First-principles data

| crystal | symmetry | case | theory | remark | result |
|---|---|---|---|---|---|
| surface reaction SiH2I2* → SiH2I* + I* on silicon-terminated TaSi2(10-12) precovered with 7.9 CH3/nm² | - | 1.53 nm² cell | harmonic transition-state theory on optB88-vdW//rev-vdW-DF2 | the same calculation in rev-vdW-DF2 missed its lab check on clean surfaces' barriers; the surface itself rearranges; an adsorbed state may be short-lived; the layer rearranges into a higher form than its reference, and a lower one may exist; the layer has a lower arrangement that the search missed; a lower path, on which other bonds change too, may exist; the barrier may be too low, as DFT didn't follow the whole path | log10 of the backward rate constant in s⁻¹ (300 °C, per site at unit coverages) -7.3 |
| Ti2CN | #141 | vacancy-assisted diffusion of substitutional cadmium on titanium sites, an ordered alloy | RPBE on r²SCAN geometries | not checked against measurements; activation energies built on it missed their lab check | migration barrier (in all three dimensions) 3.88 eV; top of the highest hop in which the guest moves (above the lowest guest-vacancy pair) 1.31 eV |
| H-covered AlN(000-1) | - | reaction InCH3(g) + H* → InH(CH3)* (insertion in a surface bond) at a surface N atom, H on three top atoms in four, 1.00 nm² cell | r²SCAN+rVV10 | - | length of the new In-N bond in the product 2.29 Å; length of the new In-H bond in the product 1.75 Å |
| Si36O75H6 model of amorphous SiO2 with a 1:6 OH-to-Si ratio | - | reaction Si-O + HBr → Si-Br + H-O of one molecule with one Si-O bond, lowest found in a search over such bonds | PBE0-D3(BJ) on r²SCAN+rVV10 geometries | the same calculation in r2SCAN+rVV10 missed its lab check on reaction energies; the glass is a bond-switching model | reaction energy (from the free gas and the empty glass, negative if favourable) -0.15 eV |
| Si–O bond cleavage in Si(OH)3-OSiH3 (a cluster model of SiO2) by H3PO4 together with H3O⁺ in aqueous solution | - | 3 further explicit waters, etchant at 1 mol/L, its parts already together, an alternative to the lowest path found, associative path | ωB97M-V/SMD//B3LYP-D4 | this method missed its lab check | Gibbs energy barrier at 25 °C (largest rise from the reactants or any minimum reached first) 80.2 kJ/mol |
| SiMe2(NMe2)2 adsorbed on aminated monoclinic HfO2(001), with 3.8 bridging NH2 and 3.8 bridging OH per nm² | - | coverage 0.95 per nm², intact | RPBE-D3//r²SCAN+rVV10 | not checked against measurements; the surface is metastable, as it has a lower form | adsorption energy (negative if bound) -0.85 eV |
| AlRu | #221 | iridium diffusion by exchange with a vacancy, on Ru's site, paired with a vacancy of Ru | PBEsol on r²SCAN geometries | the same calculation in r2SCAN missed its lab check | activation energy of diffusion at a fixed vacancy concentration 2.69 eV |
| clean Si0.75Ge0.25(001)(2×1) | - | band of the wag of AsH2 bonded to Si (one mode per cell) at the reacting site after the step AsH3(g) → AsH2* + H* (at the two atoms of one dimer (bare Si and bare Si)), 2.4 nm² cell | r²SCAN+rVV10 | not checked against measurements; the product may have lower forms | infrared intensity (per cell, field normal to the surface) 4.1 km/mol |
| PtSi | Pnma | interstitial Cl, having pushed one Pt off its site | DFT-PBEsol | the crystal distorts easily, so it may depend on the cell; may depend on the cell's size | distance from the Cl defect atom to the nearest Pt site of the perfect lattice 1.08 Å |
| clean AlAs(110) surface | - | reaction As4(g) → As4* (adsorption of a growth species), 1.36 nm² cell | r²SCAN+rVV10 | - | shortest bond from the adsorbed As to the surface's As 2.90 Å; shortest bond from the adsorbed As to the surface's Al 2.73 Å |
| aqueous conversion of [Hf(H2P2O7)(OH)2(H2O)4] (capped trigonal prismatic, singlet, ligand bound by 1 phosphoryl O, protonated at phosphoryl O ×2) to [Hf(HP2O7)(OH)(H2O)3] (pentagonal bipyramidal, singlet, ligand bound by 3 phosphoryl O, protonated at phosphoryl O) | - | balanced by liquid water; ligand, in any protonation state: pyrophosphate | r²SCAN-D4/SMD//B3LYP-D4 with no outer waters | not checked against measurements | standard Gibbs energy change at 25 °C -5.8 kJ/mol |
| Ti | #194 | beryllium diffusion by exchange with a vacancy, on Ti's site, paired with a vacancy of Ti | optB86b-vdW on r²SCAN geometries | not checked against measurements | migration barrier (within the (001) plane) 0.94 eV; upper bound on the migration barrier (in all three dimensions) 1.10 eV; top of the highest hop in which the guest moves (above the lowest guest-vacancy pair) 0.94 eV; solute-vacancy binding energy (positive if they attract) 0.01 eV |
| InGaZnO4 (amorphous, quench rate = 3 K/ps) | - | O atom (bonded to 1 In and 2 Ga; 3.45 Å from the defect) at interstitial H (charge +1; as a hydroxyl; nearest metals In at 2.6 Å, In at 2.6 Å, In at 2.6 Å, Zn at 2.7 Å and Zn at 3.0 Å) | HSE06 on r²SCAN geometries | such values missed their lab check; a learned potential made the glass | quadrupole coupling C_Q of ¹⁷O 4.39 MHz |
| (0001)-oriented wurtzite Ga0.67Sc0.33N between short-circuited iridium-terminated IrAl(001) electrodes | - | 8 cation planes thick, ordered alloy with zigzag chains of the rarer cation, CsCl-type IrAl strained to fit the film, abrupt single-domain model | r²SCAN+rVV10 | not checked against measurements | out-of-plane polarization in the film's middle as a share of the bulk's 99 % |
| a free-standing (010) film of 6 cation layers cut from non-polar orthorhombic (Pbcn) ZrO2 | - | indexed on a 5.0 × 5.6 × 5.2 Å cell, with 1 H2O taken up on each face per 26 Å² cell | PBEsol on r²SCAN+rVV10 geometries | not checked against measurements | energy of the crystal that it was cut from relative to the bulk monoclinic (P21/c) phase 159.5 meV per cation |
| boundary diffusion of Th along the commensurate (coincidence) Ir(111)/3C-SiC(111) interface, Si termination | - | matched at 4:3 surface cells, rotated by 30°, SiC strained by 1.9% and 1.9% | RPBE | the same calculation in r2SCAN missed its lab check; an idealized interface | energy of the substitutional Th above the most stable state of Th there 0.00 eV; energy of the pair of substitutional Th and a vacancy on Ir sites above the most stable state of Th there 0.36 eV |
| Br-doped InGaZnO4 (R3m, 6.25% of O sites substituted, 3.1×10²¹ cm⁻³) | - | crystal with Ga and Zn in separate layers, periodic array of neutral dopants, site beside 1 Ga and 3 Zn, at the undoped r2SCAN lattice, site symmetry 3m, no spin-orbit coupling | TASK on r²SCAN geometries | the same calculation in HSE06 missed its lab check; the structure may be peculiar to so small a cell; the mass is rough, as the band is strongly mixed | optical effective mass of the electrons 0.710 m_e; unscreened plasma energy 2.44 eV |
| amorphous Pd80Si20 with one Pd atom replaced by Na | - | mean over sites | DFT-r2SCAN | a learned potential made the glass | Bader charge of Na 0.78 e; Bader volume of Na 7.1 Å³; magnetic moment of Na 0 μB; distance from Na to its nearest atom 2.67 Å |
| a free-standing (101) film of 5 cation layers cut from tetragonal (P42/nmc) Hf0.5Zr0.5O2 | - | indexed on a 3.6 × 3.6 × 5.2 Å cell, Hf and Zr in alternate planes, with 2 H2O taken up on each face per 45 Å² cell | PBEsol on r²SCAN+rVV10 geometries | not checked against measurements; it may have no barrier to the lower form; sensitive to the arrangement of H; only metastable | magnitude of the difference between its faces' vacuum levels 0.16 eV |
| zircon-type ZrSiO4 | - | lanthanum substitutional on zirconium (La_Zr), charge 0, spin 1/2, about C1 symmetry, nucleus: O with 1 Si at 1.64 Å and 2 Zr at 2.14 to 2.28 Å, 2.72 Å from the atom with the most spin | DFT-HSE06 | the defect's images may have set the spin's place | principal ¹⁷O hyperfine value (smallest in size) -2.87 MHz; principal ¹⁷O hyperfine value (middle in size) -2.93 MHz; principal ¹⁷O hyperfine value (largest in size) -9.44 MHz; core-polarization part of the isotropic ¹⁷O hyperfine coupling 1.57 MHz |
| wurtzite GaN | P63mc | interstitial N next to interstitial N, charge 0, C1 symmetry, local vibrational mode: the highest of 7 found about its light atoms, shared by the defect's N and N | DFT-r2SCAN | - | harmonic wavenumber 1555 cm-1; harmonic wavenumber (¹⁵N in place of ¹⁴N at both of the defect's N) 1503 cm-1 |
| a Ge vacancy near the interface of SiO2 on Si0.75Ge0.25(110) strained to Si | - | 2.6 Å into the Si0.75Ge0.25 from interface 2, at a site bonded to 4 Si, Fermi level at the VBM of Si0.75Ge0.25, against Ge | DFT-HSE06 | one site in one model; not checked against measurements | formation energy (charge -1) 4.15 eV; formation energy (charge -2) 5.07 eV |
| tungstenite (WS2) | #194 | nitrogen substitutional on sulfur (N_S), 2H polytype, at the measured lattice, charge -1, C3v symmetry, local vibrational mode: the 3rd highest of 3, mostly of atoms other than the defect's N, in a phonon gap | DFT-PBEsol | its lab check passed, but had no case like this | harmonic wavenumber 199 cm-1 |
| the aqueous reaction C2H8O2Si2 (SMILES C[Si]1(C)O[SiH2]O1) + H3PO4 → Si(CH3)2(OSiH2OH)(OP(O)(OH)2) | - | undissociated molecules at 1 mol/L in pure water, no explicit solvent | ωB97M-V/SMD//B3LYP-D4 | checked against only a few measurements | Gibbs energy of reaction at 25 °C -86.4 kJ/mol; electronic energy of reaction -136.3 kJ/mol |
| beta-Ga2O3 | #12 | lithium–lithium complex (Li_Ga–Li_i), charge 0, spin 1/2, on the Ga site with 4 O at a mean 1.84 Å, about C1 symmetry, nucleus: Ga with 4 O at 1.82 to 1.87 Å, 3.26 Å from the atom with the most spin | PBEsol on HSE06 geometries | a lower, rearranged state exists; the sign means little, as η is near 1 | quadrupole coupling eQVzz/h of ⁶⁹Ga 15.7 MHz |
| transition state of the gas-phase ligand exchange Cu(acac)2 + Al(C2H5)3 → Cu(C2H5)(acac) + Al(C2H5)2(acac) | - | doublet path, step 1 of 2; acac: acetylacetonate | ωB97X-D3(BJ) | - | Cu-O distance (bond that the reaction breaks) 1.98 Å; Cu-O Mayer bond order (bond that the reaction breaks) 0.88; Al-C distance (bond that the reaction breaks) 2.17 Å; Al-C Mayer bond order (bond that the reaction breaks) 0.52; Cu-C distance (bond that the reaction forms) 2.12 Å; Cu-C Mayer bond order (bond that the reaction forms) 0.62 |
| layered hexagonal (held flat) Al0.75Sc0.25N with C on 2.08% of the anion sites and O on 2.08% of the anion sites | - | stress-free, one quasi-random Al36Sc12CN46O cell | r²SCAN+rVV10 | - | volume per cation site 21.26 Å³; c/a ratio 1.262 |
| bare (111)-oriented aluminum surface | - | ordered monolayer of the carboxylic acid C19H38O2 (R-COOH → RCOO* + ½ H2, R = octadecyl), 4.15 molecules per nm², 2 per cell | rev-vdW-DF2 | this kind of calculation missed its lab check; such changes were mostly too negative; a thicker slab binds a little more weakly | change in work function on coating -1.58 eV |
| 2×1-reconstructed clean Si(001) | - | reaction PH3(g) → PH2* + H* (dissociative adsorption) at neighbouring atoms of two dimers in one row (bare Ge and bare Ge), 2.36 nm² cell | transition-state theory on HSE06-D3(BJ)//r²SCAN+rVV10 | r2SCAN+rVV10 missed its lab check on barriers; a state with two lone dangling bonds may have a lower, spin-polarized form; the adsorbed state is at another site | log10 of the rate constant of crossing the barrier in s⁻¹ (from the adsorbed state, 400 °C) 5.9; log10 of the rate constant of crossing the barrier in s⁻¹ (from the adsorbed state, 600 °C) 7.4; log10 of the rate constant of crossing the barrier in s⁻¹ (from the adsorbed state, 800 °C) 8.3; log10 of the rate constant of crossing the barrier in s⁻¹ (from the adsorbed state, 1000 °C) 9.0 |
| SiO2/Si0.5Ge0.5(001) interface with the Si0.5Ge0.5 strained to Si | - | Si dangling bond (backed by two Si and one Ge, a centre of the Pb family) near the interface, 0.9 Å into the Si0.5Ge0.5 from interface 1, total charge 0, reaction: Si-F + H2O → Si-OH + HF | DFT-r2SCAN | one path at one site in one model; the reactants have a lower arrangement; not checked against measurements | energy of the initial state relative to the neutral passivated site alone and H2O in the gas -0.04 eV |
| reaction SiH2I2* → SiH2I* + I* on Si-terminated IrSi(011) (axes b < a < c) precovered with 19.1 Ir per nm² | - | 1.57 nm² cell | r²SCAN+rVV10//rev-vdW-DF2 | the same calculation in rev-vdW-DF2 missed its lab check on clean surfaces' barriers; it may split as it lands; the surface itself rearranges; the saddle is mainly another motion than the bond's breaking | activation barrier from the adsorbed reactant 0.42 eV |
| amorphous W39Si23N38 with one W atom replaced by Ag | - | mean over sites | RPBE on r²SCAN geometries | not checked against measurements; a learned potential made the glass; only 1 site gave a value; sites were chosen for an easy hop of the host's atom | binding energy to a neighbouring W vacancy (positive if they attract) 1.31 eV; activation energy of the vacancy hop relative to W's own (barrier difference less binding) -1.68 eV |